Calculated properties

* PbSrCl$_6$ in R$\bar{3}$m, at the lattice parameters of SrPtCl$_6$: DFT-LDA calculated direct band gap 0.864 eV
* PbInAlF6 in P312: HSE06 hybrid DFT calculated direct band gap 4.269 eV
* IrSiP in Pmn21, +0.75% biaxial strain in the (010) plane: HSEsol calculated direct band gap 1.222 eV
* Ga$_2$SeS in R3m: r²SCAN+rVV10 calculated direct band gap 1.747 eV
* C$_6$H$_8$N$_2$O$_2$ in P2$_1$/c: GLLB-SC calculated direct band gap 3.620 eV
* IrZrLiSi in F$\bar{4}$3m, at the lattice parameters of LiTiIrSi: r²SCANh calculated direct band gap 2.963 eV
* HfSn2TiS8 in C2/m, +1.2% biaxial strain in the (001) plane: HSE06 hybrid DFT calculated direct band gap 0.918 eV, E$_{strained}$ − E$_{unstrained}$ 1.810 meV per atom, mean biaxial stress (tension positive) 1.234 GPa
* CH3N3O2Se in P-1, at 4 GPa: DSH calculated direct band gap 6.863 eV
* SnTi$_2$HfS$_8$ in P3m1: r²SCAN+rVV10 calculated direct band gap 0.759 eV
* Pb8S3Se4Te in P4/mmm: HSE06 hybrid DFT calculated direct band gap 0.497 eV
* tin(IV) fluoride in C2/c: LC-ωPBE calculated direct band gap 10.54 eV
* In$_4$Te$_2$SeS in R3m: HSE06+D3(BJ) calculated direct band gap 0.854 eV, shear modulus (VRH average) 18.08 GPa, Hill-averaged Young's modulus 45.73 GPa, single-crystal elastic constant C11 69.44 GPa, single-crystal elastic constant C12 23.01 GPa, single-crystal elastic constant C13 18.39 GPa